{"formula": "zinc-blende Si0.5Ge0.5", "sg": "F-43m, #216", "case": "manganese on the silicon site (MnSi), an ordered alloy, charge 0, spin 3/2, about C3v symmetry, nucleus: Si with 4 Ge at 2.40 Å, 7.84 Å from the atom with the most spin, mean of 6 alike", "xc": "HSE06", "remark": "may be spin-contaminated; sensitive to the k-mesh; the isotropic part lacks core polarization", "²⁹Si HFC Axx (principal value of smallest magnitude) [MHz]": 0.37, "median-magnitude eigenvalue of A(²⁹Si) [MHz]": 0.42, "²⁹Si HF tensor principal value Aii (largest in magnitude) [MHz]": 2.23}
{"formula": "cubic SiC (3C, F-43m) with 3.12% of the silicon atoms replaced by selenium (1.5×10²¹ cm⁻³)", "case": "periodic array of neutral dopants, at the undoped r2SCAN lattice, site symmetry -43m, no spin-orbit coupling", "xc": "LAK on r²SCAN geometries", "remark": "not checked against measurements; another form is close in energy, and other methods may prefer it", "Fermi level relative to the conduction band minimum in the rigid-band model of the undoped host with the same number of electrons [eV]": 0.940, "density of states at the Fermi energy for a rigid-band model of the pristine host with equal electron density [per eV per cm³]": 5.6e+21}
{"formula": "perovskite (SrTiO3)_8 containing 1 Sr-site Na and 1 Ti-site Nb", "case": "one quasi-random cell, stress-free, space group Cm, pseudocubic axes a ≤ b ≤ c", "xc": "PBEsol", "remark": "not checked against measurements; omits the quantum motion that keeps real SrTiO3 non-polar; includes local shifts around the defects", "average Ti polar off-centering along a [angstrom]": 0.071, "average Ti polar off-centering along b [angstrom]": 0.063, "avg. Ti polar shift ∥ c [angstrom]": 0.063}
{"formula": "β-Ga2O3", "sg": "C2/m", "case": "S on O's site, on the O site with 3 Ga neighbours at a mean 1.91 Å, net spin 1 μB at charge +3 and 0 μB at charge +2", "xc": "DD-r²SCAN", "remark": "one charge is never the lowest (negative U); such values missed their lab check", "Franck–Condon energy EFC in final charge state +3, from the ground-state geometry of initial charge state +2 [eV]": 1.17, "electron–phonon coupling strength (Huang–Rhys factor) in charge state +3, from the geometry of charge state +2": 34, "accepting-mode phonon energy ħΩ for charge state +3, along the +3/+2 configuration coordinate [meV]": 29, "Franck–Condon energy EFC in final charge state +2, from the ground-state geometry of initial charge state +3 [eV]": 1.29, "electron–phonon coupling strength (Huang–Rhys factor) in charge state +2, from the geometry of charge state +3": 36, "accepting-mode phonon energy ħΩ for charge state +2, along the +3/+2 configuration coordinate [meV]": 30}
{"formula": "hexagonal lanthanum sesquioxide", "sg": "P-3m1, #164", "case": "nitrogen–vacancy defect pair (NO–VO), charge 0, spin 1/2, on the O site with 6 La at a mean 2.73 Å and the O site with 4 La at a mean 2.39 Å, about Cs symmetry, nucleus: O with 4 La at 2.30 to 2.45 Å, 2.3 Å from the atom with the most spin", "xc": "r²SCAN on HSE06 geometries", "quadrupolar coupling constant χ of oxygen-17 [MHz]": -0.36, "Voronoi atomic spin population ρ [electrons]": 0.006}
{"formula": "gas-phase protolysis NbH3Cp2 + HCOOH → NbH2(HCOO)Cp2 + H2", "xc": "transition-state theory with Eckart tunneling on ωB97M-V//ωB97X-D3(BJ)", "remark": "this method missed its lab check on rates", "common logarithm of the limiting high-pressure reaction probability per collision at 100 °C": -17.7, "common logarithm of the limiting high-pressure reaction probability per collision at 200 °C": -14.9, "common logarithm of the limiting high-pressure reaction probability per collision at 300 °C": -13.1, "common logarithm of the limiting high-pressure reaction probability per collision at 400 °C": -11.7}
{"formula": "first transition state in the aqueous cleavage of the Si-N bond of Si(NHSiH3)(OH)2-NHSiH3 (a cluster model of silicon nitride) by HO2⁻ (keeping its O-O bond)", "case": "3 further explicit waters, etchant at 1 mol/L, associative path; at this point: Si-O forms", "xc": "B3LYP-D4/C-PCM", "Si–N distance to the leaving group [angstrom]": 1.728, "unsigned wavenumber of the imaginary mode [cm^-1]": 104, "d(Si–O) of the forming bond [angstrom]": 2.314, "angle between the forming bond and the leaving-group bond [°]": 83}
{"formula": "a free-standing (001) film of 6 cation layers cut from polar orthorhombic (Pca21) ZrO2", "case": "polar axis c, 1×2 cell, with 2 × (OH⁻ added on the positive face and H⁺ added on the negative face), doped with 1 Nb for Zr and 1 N for O per 53 Å² cell, dopants in the outermost cation layer at the polarization's negative face", "xc": "PBEsol on r²SCAN+rVV10 geometries", "remark": "the same calculation in r2SCAN+rVV10 missed its lab check", "E_seg (vs. film center, < 0 favorable) [eV per Nb]": -1.121}
{"formula": "isolated slab with 6 metal-atom layers built from bulk P42/nmc Hf0.5Zr0.5O2 in the (101) orientation", "case": "indexed on a 3.6 × 3.6 × 5.2 Å cell, Hf and Zr in alternate planes, bare, doped with 2 Sc for Hf and 1 O vacancy per 45 Å² cell, dopants in the middle layers", "xc": "PBEsol on r²SCAN+rVV10 geometries", "remark": "not checked against measurements; the doped film is only metastable; includes a rearrangement of a face", "Sc solution energy with bixbyite Sc2O3 as source and monoclinic HfO2 as sink [eV per Sc]": 0.349, "size of the change in the vacuum-level discontinuity caused by doping [eV]": 0.31}
{"formula": "V_As–F complex near the pseudomorphic In0.5Ga0.5As/InP(001) interface", "case": "0.8 Å into the In0.5Ga0.5As from interface 1", "xc": "r2SCAN", "remark": "one site in one model; its depth differs with its charge; not checked against measurements", "E_pass (vs. F2 molecules, EF at In0.5Ga0.5As midgap, exothermic if negative) [eV]": -4.19, "passivation reaction energy (negative if exothermic) from HF, releasing 1/2 H2, Fermi level at mid-gap of In0.5Ga0.5As [eV]": -1.37}
{"formula": "monoclinic HfO2(001) bearing 7.6 bridging OH per nm² (hydroxylated)", "case": "reaction O-H* + AlEt3 → O-AlEt2* + C2H6 (first ligand exchange), 1.06 nm² cell", "xc": "transition-state theory on r²SCAN+rVV10", "remark": "this method missed its lab check on barriers", "log10(kf/s⁻¹) at 100 °C starting from the adsorbed pre-reaction complex": 9.7, "log10(kf/s⁻¹) at 200 °C starting from the adsorbed pre-reaction complex": 10.4, "log10(kf/s⁻¹) at 300 °C starting from the adsorbed pre-reaction complex": 10.8, "log10(kf/s⁻¹) at 400 °C starting from the adsorbed pre-reaction complex": 11.1}
{"formula": "reaction Ru(dmbd)(CO)3* → Ru(CO)3* + dmbd* on Al-terminated RuAl(100) precovered with 1.2 dmbd per nm²", "case": "1.61 nm² cell, dmbd: 2,3-dimethylbutadiene", "xc": "harmonic transition-state theory on rev-vdW-DF2", "remark": "this method missed its lab check on clean surfaces' barriers; any barrier to entering the layer is left out; may be too fast, as any rise to the separated fragments isn't counted", "log10 γ (reaction probability per gas-phase collision with the surface, no blocking by the layer, 300 °C)": -0.2}
{"formula": "bare Re(0001) surface", "case": "ordered monolayer of the carboxylic acid C5H10O2 (R-COOH → RCOO* + ½ H2, R = butyl), 4.36 molecules per nm², 2 per cell", "xc": "rev-vdW-DF2", "remark": "this kind of calculation missed its lab check; such changes were mostly too negative", "coating-induced work function change [eV]": -1.55}
{"formula": "trigonal tantalum heminitride", "sg": "P-3m1, #164", "case": "unsupported nanowire of diameter 0.47 nm with its axis along [2-1-10], made, 4 atoms per repeat, as Ta2N2", "xc": "RPBE on rescaled r²SCAN geometries", "Fermi-level density of states D(EF) after broadening (EF lying in the energy gap) [states/(eV atom)]": 0.510}
{"formula": "cubic ordered Ga0.25Al0.75P", "sg": "P-43m, #215", "case": "beryllium on the aluminum site (BeAl), an ordered alloy", "xc": "r²SCAN with HSE06 band edges + a hydrogenic model with r²SCAN's band mass", "remark": "this method missed its lab check", "acceptor level (0/-) above Ev [eV]": 0.12, "acceptor level (0/-) below Ec [eV]": 2.19}
{"formula": "IrSi", "sg": "Pnma", "case": "Ca on Si's site", "xc": "r2SCAN", "remark": "not checked against measurements; may not be converged with the cell's size", "Ca impurity formation energy, referenced to bulk Ca and bulk Si [eV]": 2.75}